DFT results

epsilon-Al8Fe5, Mo_Al (12-fold site), 1 of 16 replaced by HSE06 → density of states N(E) averaged over approximately E_F ± 0.4 eV 0.290 states/eV per atom, spin polarisation in the vicinity of the Fermi level -23.36 %, largest local spin magnetic moment μ_spin 2.730 μB
Ca3Cd4 [Immm, No. 71] by PET-MAD-S 1.6 (machine-learned potential) → G_H 16.94 GPa, Young's modulus (Voigt–Reuss–Hill average) 43.42 GPa, ω_max(Γ) of the simulation cell 170.7 cm^-1, Poisson's ratio ν_H in the Hill approximation 0.282, longitudinal sound speed in the polycrystalline material 3.389 km s⁻¹, aggregate shear-wave velocity V_S 1.869 km s⁻¹
Ge5Si [P-62m, No. 189], (10-10) surface, H-terminated 11.9 Å slab by HSE06 → valence band maximum below the vacuum level 4.7 eV
CoRhTaZn [I-4m2, No. 119], neutral Zn_Rh, 32-atom supercell, elemental reference states by MACE-MPA-0 (machine-learned potential) → ΔE_f 1.6 eV